crystal, space group, theory, volume [Å³ per atom]
SrTa₂V₂O₁₁ (strontium tantalum vanadium oxide), Cm, PET-MAD-S 1.6 (machine-learned potential), 15